{"compound": "AgIn₂AsSe₂", "space_group": "I4̄m2, no. 119", "method": "the study of doping limits (r2SCAN, against HSE06's band edges)", "n-type doping limit (E_CBM − E_F) [eV]": -0.56, "E_F − E_V at the p-type doping limit [eV]": 0.38, "larger of the n-type and p-type doping limits [eV]": 0.38}
{"compound": "Bi2Pt2O7", "space_group": "Fd-3m", "method": "the study of doping limits (r2SCAN, against HSE06's band edges)", "n-type doping limit (E_CBM − E_F) [eV]": 0.69, "E_F − E_V at the p-type doping limit [eV]": 0.99}
{"compound": "SrPr₂O₄", "space_group": "Pnma, no. 62", "method": "the study of doping limits (r2SCAN, against HSE06's band edges)", "n-type doping limit (E_CBM − E_F) [eV]": 0.11, "E_F − E_V at the p-type doping limit [eV]": 1.45}
{"compound": "Cu₂CdGeSe₃S", "space_group": "Cm, no. 8", "method": "the study of doping limits (r2SCAN, against HSE06's band edges)", "n-type doping limit (E_CBM − E_F) [eV]": 0.282, "E_F − E_V at the p-type doping limit [eV]": 0.09}